First-principles data

ordered CdSn$_{0.5}$Ge$_{0.5}$P$_{2}$ (No. 82), Li$_\text{Cd}$, growth environment most conducive to this defect, lattice site 2c (0, 0.5, 0.25) | r2SCAN with HSE06 band edges | E$_{form}$ at the VBM (q = 0): 1.10 eV | E$_{form}$ at the VBM (q = -1): 1.13 eV
beta-tantalum oxynitride (No. 14), Ta$_\text{i}$ | r2SCAN with HSE06 band edges (remark: further charges may be stable) | (5+/4+) transition level above the valence band: 1.22 eV | (5+/4+) transition level below the conduction band: 1.91 eV | (4+/3+) transition level above the valence band: 1.56 eV | (4+/3+) transition level below the conduction band: 1.56 eV | (3+/2+) triple donor level above the valence band: 2.12 eV | (3+/2+) triple donor level below the conduction band: 1.01 eV
AlN (F-43m), interstitial N, in the growth that favours it most | r2SCAN with HSE06 band edges (remark: further charges may be stable) | E$_{form}$ at the VBM (q = +3): 2.79 eV | E$_{form}$ at the VBM (q = +2): 2.82 eV | E$_{form}$ at the VBM (q = +1): 3.52 eV | E$_{form}$ at the VBM (q = 0): 5.96 eV | E$_{form}$ at the VBM (q = -1): 9.14 eV
BiVSbO6 (C2/c), (110) surface, ending in Bi2O4 over VSb, from the bulk band edges | HSE | electron affinity: 3.51 eV